DFT results

Formula; Theory; Remark; Harmonic free energy of adsorption at 10 Pa (200 °C) [eV]; Harmonic free energy of adsorption at 10 Pa (300 °C) [eV]; Harmonic free energy of adsorption at 10 Pa (400 °C) [eV]
MoOF4 adsorbed on Mo(111); r2SCAN+rVV10//rev-vdW-DF2; "the same calculation in rev-vdW-DF2 missed its lab check on binding energies; some starts fell apart, so it may be short-lived"; -4.04; -3.76; -3.49
CH2NH adsorbed on the Ru(10-15) surface; RPBE//rev-vdW-DF2; the same calculation in rev-vdW-DF2 missed its lab check on binding energies; -0.33; -0.07; 0.19